Computed values

When InBGa4Al6Sb12 (Cm) is calculated with TPSS (remark: doubtful), the CBM effective mass is 0.09 m_0.

We ran DFT (PBEsol) on Mg5Zn2O7 (C2/m) and found that its CBM effective mass is 0.31 m_0.

When LaYNb2O8 (P2) is calculated with DFT (PBEsol), the CBM effective mass is 1.76 m_0.

We ran DFT (PBEsol) on Cs4Cd3PbBr12 (Im-3m) and found that its CBM effective mass is 0.48 m_0.

When a 2D sheet of Ga8Se5Te3 is calculated with PBEsol+D3(BJ), the CBM effective mass is 0.16 m_0.

When hexagonal GaS is calculated with DFT (LDA) (remark: doubtful), the CBM effective mass is 0.18 m_0.

When a 2D sheet of Al2SeS (P63mc) (3 layers) is calculated with DFT (LDA), the CBM effective mass is 0.47 m_0.

We ran DFT (r2SCAN) on Cs3LaLu2S6 (C2/m) (remark: doubtful) and found that its CBM effective mass is 0.51 m_0.